Simulation summary

Q: What does WC give for C1 N1 Nb4 P2 (P-3m1, no. 164)?
A: The density of states within about 0.2 eV of the Fermi level is 0.455 states/eV per atom.